Calculated properties

With r2SCAN, we obtain for a neutral Ca vacancy in CaSnO3 [Pnma] (Ca-rich) an E_f of 10.4 eV.